Calculated properties

## CCCHCHC(C)CC adsorbed on Ru(10-15)
rev-vdW-DF2 results
net Bader charge of the adsorbate: -1.93 e
ΔΦ upon adsorption (1 adsorbate per 1.35 nm²): -0.22 eV
highest harmonic wavenumber of the adsorbate: 3066 cm⁻¹

## SiH3SiH2 on Mo(110) with 7.1 preadsorbed F atoms per nm², simulation cell of 1.12 nm² in the surface plane
rev-vdW-DF2 results
remark: the layer rearranges into a higher form than its reference, and a lower one may exist; an adsorbate has partly split
net Bader charge of the adsorbate: -0.74 e
ΔWF on adsorption: -0.32 eV
highest harmonic wavenumber of the adsorbate: 2147 cm⁻¹

## Sn(NMe2)4 adsorbed on chlorinated rutile TiO2(110), with 2.6 terminal Cl and 2.6 bridging Cl per nm², coverage 0.87 per nm², intact
r2SCAN+rVV10 results
remark: the gap nearly closes, so it's sensitive to the cell and method; a bond of the surface opens
net Bader charge of the adsorbate: 0.20 e
adsorption-induced vacuum level shift: -1.35 eV

## Ti(HN(CH3)2)(N(CH3)2)N adsorbed on N/Ti-terminated TiN(100)
rev-vdW-DF2 results
net Bader charge of the adsorbate: -0.16 e
ΔΦ upon adsorption (1 adsorbate per 1.07 nm²): -0.67 eV
highest harmonic wavenumber of the adsorbate: 3158 cm⁻¹

## CH3N adsorbed on Ni-terminated δ-Ni2Si(100) (axes b < a < c)
rev-vdW-DF2 results
net Bader charge of the adsorbate: -1.04 e
ΔΦ upon adsorption (1 adsorbate per 1.05 nm²): -0.36 eV
highest harmonic wavenumber of the adsorbate: 2991 cm⁻¹

## Al(NMe2)3 adsorbed on hydroxylated monoclinic HfO2(-111), with 2.3 terminal OH and 2.3 bridging OH per nm², molecular adsorbate, areal density 0.76 nm⁻²
r2SCAN+rVV10 results
net Bader charge of the adsorbate: 0.20 e
adsorption-induced vacuum level shift: 0.00 eV

## amorphous Al2O3 bearing 7.2 OH per nm², with adsorbed SiH2Cl2, molecular adsorbate, areal density 0.90 nm⁻²
r2SCAN+rVV10 results
remark: one small patch, and a learned potential made the glass; the surface is metastable, as it has a lower form; a bond of the surface opens
net Bader charge of the adsorbate: 0.02 e
adsorption-induced vacuum level shift: 0.45 eV

## WCl5 on (2×1) Si0.5Ge0.5(100) with the dimer dangling bonds saturated by hydrogen, one H per dimer atom, molecular adsorbate, areal density 0.82 nm⁻²
r2SCAN+rVV10 results
remark: one random arrangement of the alloy
net Bader charge of the adsorbate: -0.22 e
adsorption-induced vacuum level shift: 0.70 eV
adsorbate spin magnetic moment from Hirshfeld partitioning (absolute value): 0.98 μB

## WF6 on the 0.25 ML fcc-O (2×2) precovered Ir(111) surface, molecular adsorbate, areal density 0.98 nm⁻²
r2SCAN+rVV10 results
remark: partly dissociated, with a bond stretched by over 18%; a bond of the surface opens
net Bader charge of the adsorbate: -0.31 e
adsorbate-induced work-function shift, Δφ: 1.30 eV

## atomic I adsorbed on Si-terminated CoSi2(111) precovered with 16.1 Si per nm², simulation cell of 1.12 nm² in the surface plane
rev-vdW-DF2 results
net Bader charge of the adsorbate: -0.44 e
ΔWF on adsorption: -0.02 eV
highest harmonic wavenumber of the adsorbate: 141 cm⁻¹

## AlCl2* on γ-TiAl(110) with Al termination
rev-vdW-DF2 results
net Bader charge of the adsorbate: -0.78 e
ΔΦ upon adsorption (1 adsorbate per 1.37 nm²): 0.32 eV
highest harmonic wavenumber of the adsorbate: 411 cm⁻¹

## CH3 adsorbed on amorphous SiO2 with 4.1 OH per nm², coverage 0.69 per nm², intact
r2SCAN+rVV10 results
remark: one small patch, and a learned potential made the glass; the surface is metastable, as it has a lower form
net Bader charge of the adsorbate: 0.01 e
adsorption-induced vacuum level shift: 0.00 eV
adsorbate spin magnetic moment from Hirshfeld partitioning (absolute value): 0.95 μB

## atomic O adsorbed on bare diamond(100), with symmetric dimers (2×1), 0.99 adsorbates per nm²
r2SCAN+rVV10 results
net Bader charge of the adsorbate: -0.89 e
adsorption-induced vacuum level shift: 0.04 eV
adsorbate spin magnetic moment from Hirshfeld partitioning (absolute value): 0.00 μB

## HfCp2 adsorbed on Si-terminated HfSi(210) (axes b < c < a)
rev-vdW-DF2 results
net Bader charge of the adsorbate: 0.35 e
ΔΦ upon adsorption (1 adsorbate per 2.14 nm²): -0.75 eV
highest harmonic wavenumber of the adsorbate: 3162 cm⁻¹

## CH3CH2C on Si-terminated tetragonal MoSi2(112)
rev-vdW-DF2 results
net Bader charge of the adsorbate: -1.59 e
ΔΦ upon adsorption (1 adsorbate per 1.24 nm²): -0.22 eV
highest harmonic wavenumber of the adsorbate: 3005 cm⁻¹

## CH3O on Rh(111)
rev-vdW-DF2 results
net Bader charge of the adsorbate: -0.40 e
ΔΦ upon adsorption (1 adsorbate per 1.01 nm²): -0.61 eV
highest harmonic wavenumber of the adsorbate: 3013 cm⁻¹